## α-cristobalite SiO2(101) with 4.9 F atoms per nm², ligand transfer F* + AlCl3 → Cl* + AlFCl2, which hands Cl to a top Si atom (originally bonded to 3 O and 1 F), surface unit cell of 1.63 nm²
rev-vdW-DF2//r²SCAN+rVV10 results
remark: r2SCAN+rVV10 missed its lab check on barriers; a higher saddle may lie on the way
E(TS) − E(adsorbed state): 0.82 eV
ETS relative to the separated reactants: 0.27 eV
energy barrier of the back reaction from the adsorbed products: 0.66 eV
maximum energy climb along the path through desorption, from any state to a later one: 0.82 eV

## unpassivated, adsorbate-free Si(001) surface, 2×1, reaction GeH3CH3(g) → GeH2CH3* + H* (dissociative adsorption) at neighbouring atoms of two dimers in one row (bare Si and bare Si), surface cell area 2.36 nm²
RPBE//r²SCAN+rVV10 results
remark: r2SCAN+rVV10 missed its lab check on barriers
barrier height referenced to the adsorbed state: 0.48 eV
TS energy vs. separated reactants: 0.39 eV